According to DFT-r2SCAN, Ba2MgF6 (I4/mmm) (+0.75% (001) biaxial strain) has an out-of-plane strain normal to (001) of -0.764 %.
According to DFT-r2SCAN, YInSc2Te2 (P4mm) (+0.8% (001) biaxial strain) has an out-of-plane strain normal to (001) of -0.669 %.
At the DFT-r2SCAN level, Be2STe (I-42d) (+1.2% biaxial strain in the (001) plane) shows an out-of-plane strain normal to (001) of -0.940 %.
According to DFT-r2SCAN, SrNiRuGe2 (I-4m2) (-3% (001) biaxial strain) has an out-of-plane strain normal to (001) of 4.867 %.
At the DFT-r2SCAN level, LiNi2P2 (I4/mmm) (+4.5% (001) biaxial strain) shows an out-of-plane strain normal to (001) of -3.169 %.
According to DFT-r2SCAN, BaMgIn3 (I-4m2) (+1% biaxial strain in the (001) plane) has an out-of-plane strain normal to (001) of -0.621 %.
At the DFT-r2SCAN level, Pb4CGe3 (P-4m2) (-3% (001) biaxial strain) shows an out-of-plane strain normal to (001) of 3.518 %.
According to DFT-r2SCAN, Al3P2Sb (I-4m2) (+2% biaxial strain in the (001) plane) has an out-of-plane strain normal to (001) of -2.016 %.
At the DFT-r2SCAN level, Ca2SSe (P4/mmm) (+1.5% (001) biaxial strain) shows an out-of-plane strain normal to (001) of -0.502 %.
According to DFT-r2SCAN, Sc2Te (I4/mmm) (-1.5% (001) biaxial strain) has an out-of-plane strain normal to (001) of 1.112 %.
At the DFT-r2SCAN level, Pd2PtSn (P4/mmm) (-3% (001) biaxial strain) shows an out-of-plane strain normal to (001) of 3.532 %.
At the DFT-r2SCAN level, YPt3P (P4mm) (-1% biaxial strain in the (001) plane) shows an out-of-plane strain normal to (001) of 0.817 %.
According to DFT-r2SCAN, Ca4AuCu (I422) (-1% (001) biaxial strain) has an out-of-plane strain normal to (001) of 0.628 %.
According to DFT-HSE06, stannite Cu2CdSiTe4 (I-42m) (+1% (001) biaxial strain) has an out-of-plane strain normal to (001) of -1.205 %.
According to DFT-r2SCAN, magnesium boronitride (P4/mmm) (+1.6% (001) biaxial strain) has an out-of-plane strain normal to (001) of -0.566 %.
According to DFT-r2SCAN, Mg4GeSe5 (I4/m) (+1.5% (001) biaxial strain) has an out-of-plane strain normal to (001) of -0.711 %.